{"compound": "O diffusion in bulk hcp Ti", "method": "RPBE", "remark": "the same calculation in r2SCAN missed its lab check", "hopping barrier of interstitial O [eV]": 1.93}
{"compound": "the gas-phase abstraction V(N(CH3)2)4 + CH3 → V(CH3NCH2)(N(CH3)2)3 + CH4", "method": "PBE0-D3(BJ)//ωB97X-D3(BJ)", "remark": "the same calculation in ωB97M-V missed its lab check on activation energies", "activation enthalpy ΔH‡ at 298 K for the triplet pathway from isolated reactants [kJ/mol]": 11.8}
{"compound": "α-cristobalite SiO2(101) with 4.9 single silanols per nm²", "system": "reaction Hf-O-H* + AlMe3 → Hf-O-AlMe2* + CH4 (next cycle's ligand exchange; following O-H* + HfCl4 → O-HfCl3* + HCl and then O-HfCl3* + H2O → O-HfCl2(OH)* + HCl and then O-HfCl2(OH)* + H2O → O-HfCl(OH)2* + HCl and then O-HfCl(OH)2* + H2O → O-Hf(OH)3* + HCl; the grafted Hf is bonded to one O and one OH of the surface), 1.63 nm² cell", "method": "RPBE//r2SCAN+rVV10", "remark": "r2SCAN+rVV10 missed its lab check on barriers", "reaction barrier, largest energy increase from a minimum to a saddle [eV]": 0.70, "ETS − E(separated reactants) [eV]": 0.22, "reverse activation energy, taken as the largest rise from a minimum to a saddle point [eV]": 1.68}
{"compound": "the gas-phase insertion SnCl2 + SiCl2 → Sn(SiCl3)Cl", "method": "ωB97X-D3(BJ)", "Hirshfeld partial charge on Sn in the reaction product [e]": 0.38, "Hirshfeld partial charge on Si in the reaction product [e]": 0.19}
{"compound": "silicon-doped GeO2 in the rutile (P42/mnm) structure (Si on 2.08% of Ge sites, 7.5×10²⁰ Si atoms per cm³)", "system": "neutral dopants on a regular lattice, r2SCAN cell of the dopant-free crystal, SOC off", "method": "r²SCAN", "remark": "the same calculation in HSE06 missed its lab check", "calculated change in Eg with doping (host-like valence edge to host-like conduction edge) [eV]": 0.001}
{"compound": "aqueous cleavage of the Ge-H bond of Ge(GeH3)3-H (a cluster model of germanium) by acid hydrolysis with H3O⁺", "system": "direct mechanism with no adduct intermediate, 3 additional explicit waters, etchant concentration 1 mol/L", "method": "r2SCAN-D4/SMD//B3LYP-D4", "remark": "this method missed its lab check", "Gibbs free energy of the reactant complex relative to the separated reactants at 25 °C [kJ/mol]": 35.4, "relative Gibbs free energy of the TS for Ge–O formation, Ge–H cleavage and 2 H transfers at 25 °C (separated reactants = 0) [kJ/mol]": 134.6, "Gibbs energy ΔG of the post-reactive complex relative to the reactants at infinite separation (25 °C) [kJ/mol]": 30.2}
{"compound": "a regular Si-Si bond with added 2 H near the interface of SiO2 on Si(001)", "system": "0.2 Å into the amorphous SiO2 from interface 2", "method": "r²SCAN", "remark": "one site in one model; one charge is only metastable; the passivant doesn't stay bonded at the defect; the defect moves or rebonds away from this site; its depth differs with its charge; the same calculation in HSE06 missed its lab check", "defect level (+1/0) above EV of silicon [eV]": -1.50}
{"compound": "bare tetragonal SrTiO3(001), SrO-ended", "system": "ordered monolayer of the amine C12H27N (R-NH2 → RNH2*, R = dodecyl), 4.95 molecules per nm², 3 per cell", "method": "rev-vdW-DF2", "remark": "this kind of calculation missed its lab check; such tilts were far too large", "mean θ_tilt (tail axis to surface normal) [°]": 32.3}